Within DFT-r2SCAN, a Ga-on-Co substitution (Ga<sub>Co</sub>) (next to 4 Co, 4 Pd and 4 Pt) in Co<sub>4</sub>Pt<sub>3</sub>Pd in P4/mmm, tetragonal (25% Ga-doped) is found to have a density of states within about 0.4 eV of the Fermi level of 0.697 states/eV per atom, a spin polarisation near the Fermi level of -61.33 %, a net spin moment of the cell of 7.319 μB and a largest spin moment on one atom of 2.200 μB.
Within DFT (LDA), MnNi2O4 in Fd-3m (remark: doubtful) is found to have a density of states within about 0.4 eV of the Fermi level of 0.828 states/eV per atom, a spin polarisation near the Fermi level of 11.46 % and a largest spin moment on one atom of 2.565 μB.
Within DFT-PBEsol, a neutral Al interstitial (Al<sub>i</sub>) in YbAl<sub>2</sub>Ge<sub>2</sub> in P-3m1, trigonal (supercell size: 30 atoms) (remark: doubtful) is found to have a density of states within about 0.4 eV of the Fermi level of 1.470 states/eV per atom.
Within DFT-r2SCAN, Fe<sub>6</sub>CoSi in P4/mmm, tetragonal is found to have a density of states within about 0.4 eV of the Fermi level of 0.546 states/eV per atom, a spin polarisation near the Fermi level of -37.69 % and a largest spin moment on one atom of 2.670 μB.
A neutral As-on-Ga antisite (site 1 of 4) in Ga2AlN2As in Pm (24-atom cell) was studied in rev-vdW-DF2, where its density of states within about 0.4 eV of the Fermi level equals 0.080 states/eV per atom.
Within GFN1-xTB (tight binding), GeSi15 in R3 is found to have a density of states within about 0.4 eV of the Fermi level of 0.232 states/eV per atom.
Within DFT-HSE06, a Ga-on-Si substitution (Ga<sub>Si</sub>) (9-fold site) in La<sub>5</sub>Si<sub>3</sub>O in Fmmm, orthorhombic (1 in every 12 substituted) is found to have a density of states within about 0.4 eV of the Fermi level of 0.612 states/eV per atom.
A neutral Nb-on-Ru antisite defect (Nb<sub>Ru</sub>) (site 2 of 2) in Nb<sub>5</sub>Ru<sub>3</sub> in P4/mmm, tetragonal (supercell size: 32 atoms) was studied in DFT-PBEsol, where its density of states within about 0.4 eV of the Fermi level equals 0.968 states/eV per atom.
Within DFT-HSE06, HfTaNb in P3m1, trigonal is found to have a density of states within about 0.4 eV of the Fermi level of 0.996 states/eV per atom.
A Ga-on-Co substitution (Ga<sub>Co</sub>) (next to 8 Fe and 4 Pt) in Fe<sub>6</sub>Co<sub>3</sub>Pt<sub>4</sub>Ni<sub>3</sub> in Cmmm, orthorhombic (1 in every 6 substituted) was studied in DFT-r2SCAN, where its density of states within about 0.4 eV of the Fermi level equals 0.552 states/eV per atom, its spin polarisation near the Fermi level equals -56.76 %, its net spin moment of the cell equals 53.13 μB and its largest spin moment on one atom equals 3.209 μB.
A P-on-Te substitution (P<sub>Te</sub>) (site 2 of 2) in Y<sub>3</sub>SnTe<sub>2</sub> in C2/c, monoclinic (1 in every 12 substituted) was studied in r²SCAN+D3(BJ), where its density of states within about 0.4 eV of the Fermi level equals 0.283 states/eV per atom.
Within HSE12, a neutral vacant C site (Va<sub>C</sub>) in Nb<sub>4</sub>GaC<sub>2</sub>P in P-6m2, hexagonal (supercell size: 32 atoms) is found to have a density of states within about 0.4 eV of the Fermi level of 0.275 states/eV per atom.
Ni<sub>5</sub>Cu<sub>3</sub>In<sub>4</sub> in P2/m, monoclinic was studied in DFT (LDA), where its density of states within about 0.4 eV of the Fermi level equals 0.514 states/eV per atom.
Sc2CrC2 in C2/m was studied in DFT-PBEsol, where its density of states within about 0.4 eV of the Fermi level equals 0.600 states/eV per atom.
Within AM05, MgY<sub>2</sub>Ni<sub>9</sub> in C2/m, monoclinic is found to have a density of states within about 0.4 eV of the Fermi level of 1.053 states/eV per atom.
A neutral Sb vacancy (site 2 of 2) in Sc4AsSb2Bi in P2/m (32-atom cell) was studied in r²SCAN+SOC, where its density of states within about 0.4 eV of the Fermi level equals 0.254 states/eV per atom.